DFT results

Formula & Space group & Theory & Remark & Result \\
\hline
orthorhombic Si5C & Imm2 & r²SCAN & - & average DOS within approximately ±0.4 eV of the Fermi level 0.053 states/eV per atom \\
orthorhombic NiZr3N & Cmcm & r²SCAN & - & average DOS within approximately ±0.4 eV of the Fermi level 0.566 states/eV per atom; ω_max(Γ) of the simulation cell 487.6 cm⁻¹ \\
Ru4NiRh3P4 & P-43m & HSE & doubtful & average DOS within approximately ±0.4 eV of the Fermi level 0.469 states/eV per atom \\
L12 AlCu3 & - & WC & - & average DOS within approximately ±0.4 eV of the Fermi level 0.298 states/eV per atom \\
hexagonal Nb2Zr3MoN6 & P-6m2 & r2SCAN+SOC & - & average DOS within approximately ±0.4 eV of the Fermi level 0.431 states/eV per atom \\
rhombohedral Ir3RuO8 & R-3 & HSE & - & average DOS within approximately ±0.4 eV of the Fermi level 0.491 states/eV per atom \\
orthorhombic Nb2Ti2SeS & Imma & DFT-LDA & - & average DOS within approximately ±0.4 eV of the Fermi level 0.658 states/eV per atom \\
MoCoPt2 & Cmcm & r2SCAN-L & - & average DOS within approximately ±0.4 eV of the Fermi level 1.039 states/eV per atom; spin polarisation in the vicinity of the Fermi level -9.55 %; maximum local spin moment 1.455 μB \\